TlHfSe$_{2}$Cl (space group No. 11) / r²SCAN (remark: doubtful) / average electron effective mass: 0.75 mₑ
beta-PbO$_{2}$ (space group No. 136), (1 0 0) surface plane, 12.5 Å film / GGA-PBEsol / surface energy σ: 0.83 J m⁻²
Cd$_{6}$HgSeTe$_{6}$ (space group No. 160), bromine dopant on a tellurium site (Br$_{Te}$) (site 4 of 6), 1 in 18 / HSE / computed electronic gap between occupied and empty levels: 0.000 eV
RbNaSe (space group P4/nmm) / PET-OMAD-S (machine-learned potential) / single-crystal elastic constant C44: 10.55 GPa / isotropic Poisson ratio (VRH): 0.269 / polycrystalline longitudinal sound velocity: 3.207 km s⁻¹ / transverse elastic wave velocity in the polycrystal: 1.804 km s⁻¹ / θ$_{D}$ from elastic constants: 191.4 K
In$_{2}$HfSiO$_{7}$ (space group No. 8), (0 1 0) surface plane, 13.2 Å film / r²SCAN / surface energy σ: 1.15 J m⁻²
W$_{4}$AlSe$_{8}$ (space group No. 216), (0 0 1) surface plane, 15.2 Å film / PET-MAD-S 1.6 (machine-learned potential) / surface energy σ: 0.46 J m⁻²
SiGe5N8 (space group Pm), neutral Ge vacancy (site 3 of 5), 28-atom cell, from the pure elements / r²SCAN / E$_{f}$: 9.18 eV
ScAu8Ga2 (space group C2/m) / PET-OMat-S (machine-learned potential) / incompressibility: 100 GPa